We ran r²SCAN+U on CuCr(PO4)2 (#11) and found that its P rms displacement from equilibrium along a, ⟨u_a²⟩^(1/2), at 298 K is 0.065 angstrom, its rms vibrational amplitude of P in the b direction at 298 K is 0.065 angstrom, its root mean square atomic displacement (P, ∥ c, 298 K) is 0.059 angstrom, its O rms displacement from equilibrium along a, ⟨u_a²⟩^(1/2), at 298 K is 0.079 angstrom, its rms vibrational amplitude of O in the b direction at 298 K is 0.084 angstrom and its root mean square atomic displacement (O, ∥ c, 298 K) is 0.078 angstrom.
When EuSnSbO6 (P312) is calculated with r2SCAN, the root mean square atomic displacement (O, ∥ c, 298 K) is 0.086 angstrom and the u_rms of O perpendicular to c at 298 K is 0.081 angstrom.
We ran r2SCAN on Cu2MgSiSe4 (#121) and found that its root mean square atomic displacement (Cu, ∥ c, 298 K) is 0.138 angstrom, its u_rms of Cu perpendicular to c at 298 K is 0.133 angstrom, its root mean square atomic displacement (Mg, ∥ c, 298 K) is 0.136 angstrom, its u_rms of Mg perpendicular to c at 298 K is 0.116 angstrom, its root mean square atomic displacement (Si, ∥ c, 298 K) is 0.090 angstrom and its u_rms of Si perpendicular to c at 298 K is 0.093 angstrom.
We ran r²SCAN+rVV10 on ordered Mg0.5Zn0.5Te (#33) and found that its Mg rms displacement from equilibrium along a, ⟨u_a²⟩^(1/2), at 298 K is 0.136 angstrom, its rms vibrational amplitude of Mg in the b direction at 298 K is 0.133 angstrom, its root mean square atomic displacement (Mg, ∥ c, 298 K) is 0.136 angstrom, its Zn rms displacement from equilibrium along a, ⟨u_a²⟩^(1/2), at 298 K is 0.131 angstrom, its rms vibrational amplitude of Zn in the b direction at 298 K is 0.133 angstrom and its root mean square atomic displacement (Zn, ∥ c, 298 K) is 0.133 angstrom.
When KZnBe3F9 (#188) is calculated with r2SCAN, the root mean square atomic displacement (F, ∥ c, 298 K) is 0.147 angstrom and the u_rms of F perpendicular to c at 298 K is 0.128 angstrom.
When YNiIn2 (#63) is calculated with r2SCAN, the Y rms displacement from equilibrium along a, ⟨u_a²⟩^(1/2), at 298 K is 0.088 angstrom, the rms vibrational amplitude of Y in the b direction at 298 K is 0.087 angstrom, the root mean square atomic displacement (Y, ∥ c, 298 K) is 0.089 angstrom, the Ni rms displacement from equilibrium along a, ⟨u_a²⟩^(1/2), at 298 K is 0.084 angstrom, the rms vibrational amplitude of Ni in the b direction at 298 K is 0.098 angstrom and the root mean square atomic displacement (Ni, ∥ c, 298 K) is 0.087 angstrom.
When Ca2YSbO6 (#7) is calculated with r2SCAN, the Ca rms displacement from equilibrium along a, ⟨u_a²⟩^(1/2), at 298 K is 0.082 angstrom, the rms vibrational amplitude of Ca in the b direction at 298 K is 0.074 angstrom, the root mean square atomic displacement (Ca, ∥ c, 298 K) is 0.085 angstrom, the Y rms displacement from equilibrium along a, ⟨u_a²⟩^(1/2), at 298 K is 0.081 angstrom, the rms vibrational amplitude of Y in the b direction at 298 K is 0.070 angstrom and the root mean square atomic displacement (Y, ∥ c, 298 K) is 0.096 angstrom.
When Sr2PtH6 (#64) is calculated with r2SCAN, the Sr rms displacement from equilibrium along a, ⟨u_a²⟩^(1/2), at 298 K is 0.098 angstrom, the rms vibrational amplitude of Sr in the b direction at 298 K is 0.094 angstrom, the root mean square atomic displacement (Sr, ∥ c, 298 K) is 0.094 angstrom, the Pt rms displacement from equilibrium along a, ⟨u_a²⟩^(1/2), at 298 K is 0.096 angstrom, the rms vibrational amplitude of Pt in the b direction at 298 K is 0.111 angstrom and the root mean square atomic displacement (Pt, ∥ c, 298 K) is 0.111 angstrom.